{"formula": "YbCd2", "sg": "P63/mmc, no. 194", "xc": "r²SCAN", "worst-axis resistivity scaling figure of merit ρ0 × λ [×10⁻¹⁶ Ω m²]": 19.6}
{"formula": "Mg4AgGa3", "sg": "Pmma, no. 51", "xc": "r²SCAN", "worst-axis resistivity scaling figure of merit ρ0 × λ [×10⁻¹⁶ Ω m²]": 12.4}